DFT results

[transition-state theory on optB88-vdW//r2SCAN+rVV10] bare C54-TiSi2(001), tricarbonyl(trimethylenemethane)ruthenium adsorbed on a full inhibitor layer of trimethoxy(propyl)silane (bound by Si(nPr)(OMe)3 → SiC5H13O2* + CH3O*; 1.3 per nm²), less one molecule per cell,, 1.57 nm² cell (remark: not checked against measurements; the slab has a lower form; with estimated vibrations): Arrhenius activation energy of molecular desorption (250 °C) = 3.12 eV, log10 of the rate constant of molecular desorption in s⁻¹ (150 °C) = -18.0, log10 of the rate constant of molecular desorption in s⁻¹ (250 °C) = -10.9, log10 of the rate constant of molecular desorption in s⁻¹ (350 °C) = -6.1
[HSE06] zinc blende ZnSe (F4̄3m, cubic), yttrium atom occupying a zinc lattice site, atoms exchanged with reservoirs of the pure elements (remark: a hybrid suits this metal reservoir poorly; not checked against measurements): formation energy with Fermi level in mid gap = -1.72 eV, most stable charge with Fermi level in mid gap = 1 e, formation energy with Fermi level at valence band top (charge +1) = -2.93 eV
[RPBE//rev-vdW-DF2] CH₂CCHCCH* → CHCCHCCH* + H* on the Al-terminated RuAl(100) surface (remark: not checked against measurements): reaction energy (each species adsorbed separately) = 0.07 eV
[HSE06] interstitial O in amorphous In-Ga oxide (In:Ga = 1:2), at a site where it rests at charge 0 as a peroxide ion, with O bonded to Ga at 1.90 Å, Ga at 2.05 Å, and O bonded to Ga at 1.97 Å, Ga at 2.01 Å, Fermi level at the conduction band minimum, against ½O2 (remark: a learned potential made the glass; not checked against measurements, and a related check on crystals missed; one site in one model; includes a lasting rearrangement of the glass): formation energy (charge 0) = 1.30 eV
[r2SCAN+rVV10] wurtzite-type ZnO with cadmium substituted on 25% of the cation sites, (0001) film, +3% biaxial strain, one Zn₃₆Cd₁₂O₄₈ SQS: density = 6.003 g/cm³, effective polar phonon frequency (perpendicular to c) = 371 cm-1, effective polar phonon frequency (along c) = 318 cm-1
[r2SCAN+rVV10] dimerized Si(100)-(2×1) surface saturated with one H atom per dimer atom, reaction Si-H* + MoCl5 → Si-Cl* + MoHCl4, 1.18 nm² supercell (remark: this method missed its lab check on barriers): activation barrier (from the adsorbed state) = 0.70 eV, transition-state energy (relative to the separated reactants) = -0.04 eV
[r2SCAN] monoclinic HfO₂ (P2₁/c, monoclinic), carbon at an interstitial site, total magnetic moment 1 μB for q = +3 and 0 μB for q = +2, metastable configuration at q = +2 (remark: one charge is never the lowest (negative U); such values missed their lab check): emission width at 0 K (electron capture at charge +3) = 0.59 eV
[r2SCAN on r2SCAN+rVV10 geometries] (101) surface of α-cristobalite SiO₂ with a single-silanol density of 4.9 nm⁻², O atom (in C6H20HfN3O3Zr; bonded to Zr and Hf) of the adsorbed product of the step Zr-O-H* + Hf(NMe2)4 → Zr-O-Hf(NMe2)3* + HNMe2 (earlier: ZrCl4 binds at O-H and loses Cl as HCl, then H2O replaces the grafted group's Cl with OH, releasing HCl (three times)), adsorption density 0.61 nm⁻² (remark: the product may have lower forms): Bader charge of O (ground state) = -1.23 e, Bader charge of O (with the core hole, counting its charge) = -0.74 e, adsorbate's gain of Bader electrons with the core hole (which overstates the charge transfer) = 0.16
[r2SCAN] In2O3 (Ia-3) with Sc on 6.25% of the In sites (1.9×10²¹ cm⁻³), periodic array of neutral dopants, site beside 6 O, at the undoped r2SCAN lattice, site symmetry 2, no spin-orbit coupling (remark: the same calculation in HSE06 missed its lab check; another form is close in energy, and other methods may prefer it): computed change in the band gap on doping (between the host-like band edges) = 0.196 eV
[HSE06 at r2SCAN's lattice] 4H-SiC (P6₃mc, hexagonal), boron atom occupying a carbon lattice site next to oxygen at an interstitial site, 4H polytype, charge -1, Cs symmetry, local vibrational mode: the 2nd highest of 2 (remark: may lie within the host's longitudinal optical band): harmonic wavenumber = 987 cm-1
[PBEsol (partly with r2SCAN force constants) + T-matrix and Boltzmann transport] zinc blende InAs, fluorine atom occupying an arsenic lattice site, zero net charge, vacancy-interstitial-type complex with fluorine off-center, concentration 1x10^20 cm^-3 (remark: the same calculation in r2SCAN missed its lab check; the host's gap nearly or wholly closes in this functional; rough, as an atom is too loosely held to be harmonic): mean phonon-defect scattering rate from the force-constant change alone (0.5 THz) = 1.4 ns⁻¹, mean phonon-defect scattering rate from the force-constant change alone (1 THz) = 55 ns⁻¹, mean phonon-defect scattering rate from the force-constant change alone (1.5 THz) = 65 ns⁻¹, mean phonon-defect scattering rate from the force-constant change alone (2 THz) = 60 ns⁻¹
[a collision-limit estimate on r2SCAN-D4//PBE0-D3(BJ)] the gas-phase reaction AlCl2Br → AlCl2 + Br (remark: not checked against measurements): log10 of an upper bound on the high-pressure rate constant in s⁻¹ (200 °C) = -28.1, log10 of an upper bound on the high-pressure rate constant in s⁻¹ (300 °C) = -20.3, log10 of an upper bound on the high-pressure rate constant in s⁻¹ (400 °C) = -14.9
[LAK on r2SCAN geometries] a-In-Zn-O (cation ratio In:Zn = 1:3), O atom (bonded to 1 In and 4 Zn; 3.02 Å from the defect) at an O vacancy (charge 0; the missing O was bonded to 2 In and 2 Zn; nearest metals Zn at 1.5 Å, In at 1.9 Å, In at 2.4 Å, Zn at 2.6 Å and Zn at 3.0 Å) (remark: such values missed their lab check; a learned potential made the glass; it may ionize in a larger cell; includes a lasting rearrangement of the glass; the sign means little, as η is near 1): quadrupole coupling C_Q of ¹⁷O = -3.32 MHz
[HSE06 ΔSCF on r2SCAN+rVV10 geometries] amorphous Al2O3 with 7.2 F per nm², F atom (bonded to Si, and to Al of the surface; F-Si 1.73 Å, F-surface Al 1.98 Å) of intact adsorbed SiF4, coverage 0.90 per nm² (remark: not checked against measurements; one small patch, and a learned potential made the glass; the surface is metastable, as it has a lower form; at best metastable, as a reacted form is lower; a bond of the surface opens): core-level F 1s binding-energy shift (relative to F bonded to Si in gaseous SiF4) = -1.20 eV
[r2SCAN-D4//PBE0-D3(BJ)] gas-phase reaction Pt(acac)2 + H2O → Pt(OH)(acac) + Hacac, acac: acetylacetonato (remark: not checked against measurements): reaction enthalpy at 298 K = 199.3 kJ/mol
[transition-state theory on r2SCAN+rVV10] single adatom of Cu on Mo(110) with one quarter of its top-layer sites taken by Ge (remark: not checked against measurements; the added element's arrangement is assumed): rate per path of hopping in the easiest direction (25 °C) = 31000 s⁻¹, rate per path of hopping in the easiest direction (100 °C) = 1.1e+06 s⁻¹, rate per path of hopping in the easiest direction (250 °C) = 6.5e+07 s⁻¹, rate per path of hopping in the easiest direction (400 °C) = 6.2e+08 s⁻¹